{"formula": "Ba4BiAs", "sg": "Cmcm", "xc": "DFT-PBE", "density of states within about 0.4 eV of the Fermi level [states/eV per atom]": 0.611}